When monoclinic AuPtTe4 [C2/m] is calculated with r²SCAN+rVV10, the crystal density is 9.79 g cm⁻³, the energy above the convex hull of competing phases is 9 meV/atom, the atomization energy per atom is 3.57 eV/atom and the total density of states (TDOS) at E_F is 0.36 per eV per atom.

We ran r²SCAN+rVV10 on orthorhombic PSbSn [Pbam] and found that its crystal density is 5.40 g cm⁻³, its energy above the convex hull of competing phases is 26 meV/atom and its atomization energy per atom is 3.29 eV/atom.

When monoclinic Be4HgI10 [C2/m] is calculated with r2SCAN, the crystal density is 4.23 g cm⁻³, the energy above the convex hull of competing phases is 16 meV/atom and the atomization energy per atom is 2.47 eV/atom.

When monoclinic O11Sc2Ti4 [Cc] is calculated with r2SCAN, the crystal density is 4.14 g cm⁻³, the energy above the convex hull of competing phases is 55 meV/atom and the atomization energy per atom is 6.84 eV/atom.

We ran r²SCAN+rVV10 on trigonal Mo2O8Zr [P-3m1] and found that its crystal density is 4.07 g cm⁻³, its energy above the convex hull of competing phases is 33 meV/atom and its atomization energy per atom is 6.24 eV/atom. In the lab, Mo2O8Zr (monoclinic, C2/c) shows a density of 4.771 g/cm³ (powder, X-ray density, X-ray diffraction).

When trigonal Ge3S2Se [P3m1] is calculated with r2SCAN, the crystal density is 4.48 g cm⁻³, the energy above the convex hull of competing phases is 112 meV/atom and the atomization energy per atom is 3.51 eV/atom.

When orthorhombic Be2F5NO [P212121] is calculated with r²SCAN+rVV10, the crystal density is 2.10 g cm⁻³, the energy above the convex hull of competing phases is 2 meV/atom and the atomization energy per atom is 4.72 eV/atom.

We ran r2SCAN on tetragonal Ge9K4Sn12Zn2 [P42/mmc] and found that its crystal density is 5.06 g cm⁻³, its energy above the convex hull of competing phases is 19 meV/atom and its atomization energy per atom is 3.14 eV/atom.

When Ba3SnTe4Br2 [Cmc21] is calculated with r2SCAN, the crystal density is 4.68 g cm⁻³, the energy above the convex hull of competing phases is 15 meV/atom and the atomization energy per atom is 3.78 eV/atom.

When rhombohedral Mg3N16Zr12 [R-3m] is calculated with r2SCAN, the crystal density is 6.22 g cm⁻³, the energy above the convex hull of competing phases is 17 meV/atom, the atomization energy per atom is 6.63 eV/atom and the total density of states (TDOS) at E_F is 0.15 per eV per atom.

We ran r2SCAN on monoclinic Cu2SiTe3 [Cc] and found that its crystal density is 5.73 g cm⁻³, its energy above the convex hull of competing phases is 23 meV/atom and its atomization energy per atom is 3.32 eV/atom. In the lab, Cu2SiTe3 (cubic) shows a density of 5.47 g/cm³ (possibly tetragonal).

When orthorhombic InSe [Pnma] is calculated with r²SCAN+rVV10, the crystal density is 5.49 g cm⁻³, the energy above the convex hull of competing phases is 18 meV/atom and the atomization energy per atom is 3.30 eV/atom. Experiment gives InSe (phase not stated) a density of 5.55 g/cm³.

We ran r2SCAN on Cs4Rb4Au7Br [P-43m] and found that its crystal density is 6.47 g cm⁻³ and its energy above the convex hull of competing phases is 24 meV/atom.

When orthorhombic CCo2 [Pnnm] is calculated with r2SCAN, the crystal density is 7.98 g cm⁻³, the energy above the convex hull of competing phases is 251 meV/atom, the atomization energy per atom is 5.44 eV/atom and the total density of states (TDOS) at E_F is 0.46 per eV per atom. In the lab, it shows a density of 7.76 g/cm³.

When cubic O4Pt3Zn [P-43n] is calculated with r2SCAN, the crystal density is 12.65 g cm⁻³, the energy above the convex hull of competing phases is 170 meV/atom, the atomization energy per atom is 4.34 eV/atom and the total density of states (TDOS) at E_F is 0.32 per eV per atom.

When rhombohedral La3Mg2N4 [R-3m] is calculated with PBEsol, the crystal density is 6.05 g cm⁻³, the energy above the convex hull of competing phases is 9 meV/atom and the total density of states (TDOS) at E_F is 0.12 per eV per atom.

We ran r2SCAN on orthorhombic Ga4Ge3O24PbSb4 [Pmm2] and found that its crystal density is 6.83 g cm⁻³, its energy above the convex hull of competing phases is 27 meV/atom and its atomization energy per atom is 4.60 eV/atom.

We ran rev-vdW-DF2 on tetragonal AsBaLi [P4/nmm] and found that its crystal density is 4.69 g cm⁻³ and its energy above the convex hull of competing phases is -47 meV/atom.

We ran r2SCAN on Be5CO5 [Cm] and found that its crystal density is 2.99 g cm⁻³, its energy above the convex hull of competing phases is 237 meV/atom and its atomization energy per atom is 6.18 eV/atom.

When Li2La2Pr4Ga [I4/mmm] is calculated with r2SCAN, the crystal density is 5.49 g cm⁻³, the energy above the convex hull of competing phases is 75 meV/atom and the total density of states (TDOS) at E_F is 0.90 per eV per atom.

When orthorhombic Te2Tl2Zn [Ibam] is calculated with r2SCAN, the crystal density is 7.11 g cm⁻³ and the atomization energy per atom is 2.44 eV/atom.

When BiMgCdAlTe2 [P63mc] is calculated with r²SCAN+rVV10, the crystal density is 5.24 g cm⁻³, the energy above the convex hull of competing phases is 19 meV/atom and the atomization energy per atom is 2.90 eV/atom.

We ran r²SCAN+rVV10 on AlIrSe3 [R3m] and found that its crystal density is 6.89 g cm⁻³, its energy above the convex hull of competing phases is 75 meV/atom and its atomization energy per atom is 4.51 eV/atom.

We ran r2SCAN on hexagonal Be2LiNbO4 [P63/mmc] and found that its crystal density is 4.52 g cm⁻³, its energy above the convex hull of competing phases is 100 meV/atom and its atomization energy per atom is 6.06 eV/atom.

When tetragonal ILi [P4/nmm] is calculated with r²SCAN+D4, the crystal density is 3.49 g cm⁻³ and the energy above the convex hull of competing phases is 37 meV/atom. In experiments on ILi (Fm-3m), the density is 4.08 g/cm³ (298 K, Eu-activated).

We ran r2SCAN on rhombohedral N8Sc5Ti3 [R-3m] and found that its crystal density is 4.73 g cm⁻³, its energy above the convex hull of competing phases is 4 meV/atom, its atomization energy per atom is 6.62 eV/atom and its total density of states (TDOS) at E_F is 0.27 per eV per atom.

We ran r2SCAN on triclinic AlK6O3 [P-1] and found that its crystal density is 1.46 g cm⁻³, its atomization energy per atom is 3.21 eV/atom and its total density of states (TDOS) at E_F is 0.23 per eV per atom.

When orthorhombic Be2GeO4 [Cmc21] is calculated with r2SCAN, the crystal density is 4.03 g cm⁻³ and the atomization energy per atom is 5.62 eV/atom. As measured, Be2GeO4 (R-3) has a density of 3.868 g/cm³.

When trigonal O9Si3V2 [P321] is calculated with r²SCAN+U, the crystal density is 2.93 g cm⁻³ and the energy above the convex hull of competing phases is 31 meV/atom.

We ran r²SCAN+rVV10 on monoclinic AgCuLi4Sb2 [P2/m] and found that its crystal density is 4.92 g cm⁻³, its energy above the convex hull of competing phases is 33 meV/atom, its atomization energy per atom is 2.89 eV/atom and its total density of states (TDOS) at E_F is 0.08 per eV per atom.

We ran r2SCAN on rhombohedral ordered LiTa0.25Nb0.75O3 [R3] and found that its crystal density is 5.34 g cm⁻³, its energy above the convex hull of competing phases is 1 meV/atom and its atomization energy per atom is 6.22 eV/atom.

When orthorhombic InS [Pnnm] is calculated with r²SCAN+rVV10, the crystal density is 5.15 g cm⁻³, the energy above the convex hull of competing phases is -35 meV/atom and the atomization energy per atom is 3.57 eV/atom. In experiments on it, the density is 5.2 g/cm³ (orthorhombic, 298 K).